With LDA (VWN), we obtain for MnTe<sub>2</sub> in #166 a density of states N(E) averaged over approximately E<sub>F</sub> ± 0.2 eV of 0.722 states/eV per atom, a spin polarization around the Fermi energy of 0.35 % and a largest local magnetic moment (spin contribution) of 3.172 Bohr magnetons. As measured, MnTe2 (cubic, Pa-3) has an ordered moment of 5 μB (for Mn, 4.2 K).
With r2SCAN+rVV10, we obtain for Ta<sub>4</sub>AuC<sub>2</sub>As in #187 (+1.6% equibiaxial strain in (0001), other strain components zero) (remark: doubtful: the average over energy may be far from the value at the Fermi level itself, and can even change the other way) a density of states N(E) averaged over approximately E<sub>F</sub> ± 0.2 eV of 0.304 states/eV per atom.
With mBEEF, we obtain for WRu in Pm-3m (on the lattice of TiRu) a density of states N(E) averaged over approximately E<sub>F</sub> ± 0.2 eV of 1.247 states/eV per atom, an average v<sub>F</sub> of 4.760 10⁵ m/s, a spin polarization around the Fermi energy of 25.77 % and a largest local magnetic moment (spin contribution) of 0.611 Bohr magnetons.
Calculations on RhPtCuAl<sub>3</sub> in #25 with LAK yield a density of states N(E) averaged over approximately E<sub>F</sub> ± 0.2 eV of 0.479 states/eV per atom.
With DFT-r2SCAN, we obtain for Ba<sub>2</sub>TiBiSe<sub>6</sub> in #148 (remark: doubtful: the average over energy may be far from the value at the Fermi level itself, and can even change the other way) a density of states N(E) averaged over approximately E<sub>F</sub> ± 0.2 eV of 0.613 states/eV per atom.
Calculations on Pt in #166 with PBEsol+SOC yield a density of states N(E) averaged over approximately E<sub>F</sub> ± 0.2 eV of 1.662 states/eV per atom.
Calculations on RbRuS<sub>2</sub> in #15 (under 3 GPa) with TM (remark: doubtful: the average over energy may be far from the value at the Fermi level itself, and can even change the other way) yield a density of states N(E) averaged over approximately E<sub>F</sub> ± 0.2 eV of 0.646 states/eV per atom.
With SCAN, we obtain for Sc<sub>5</sub>Ni in #12 a density of states N(E) averaged over approximately E<sub>F</sub> ± 0.2 eV of 1.304 states/eV per atom.